Q: What does r2SCAN give for orthorhombic Pa₂PbNa₂O₇ (No. 44)?
A: The dNN(Pa–O) is 2.04 Å, the dNN(Na–O) is 2.29 Å and the dNN(Pb–O) is 2.41 Å.

Task: estimate the r2SCAN result for monoclinic Bi₂GeO₅ (No. 15).
Answer: bulk modulus 51 GPa

Task: estimate the r2SCAN result for triclinic YbSbO₄ (No. 2).
Answer: magnitude of the Yb spin magnetic moment with spin-orbit coupling 0.86 μB and net spin moment μS from a spin-orbit calculation 0.92 μB per formula unit

Q: What does r2SCAN give for orthorhombic AlRhBa (No. 62)?
A: The cell volume per atom is 25.8 Å^3/atom.

Task: estimate the r2SCAN+U+rVV10 result for TlAgFeCl5 (C2/c).
Answer: mean atoms-in-molecules (AIM) basin volume for Tl 30.8 Å^3, mean atoms-in-molecules (AIM) basin volume for Ag 21.1 Å^3, mean atoms-in-molecules (AIM) basin volume for Fe 11.4 Å^3 and mean atoms-in-molecules (AIM) basin volume for Cl 31.4 Å^3

Task: estimate the r2SCAN+U result for Co2As2O7 (P1).
Answer: crystal density 4.83 g cm⁻³

Task: estimate the r2SCAN result for tetragonal Cu₄RhNi₄ (No. 139).
Answer: magnetization M 0.33 μ_B/atom

Task: estimate the HSE06 result for monoclinic IrSnS₄ (No. 12).
Answer: computed energy gap 0.00 eV